DFT results

At the optB88-vdW level, the tin molybdenum sulfide SnMoS4 [Cm] shows a DOS within ~0.2 eV of E_F of 0.333 states/eV per atom.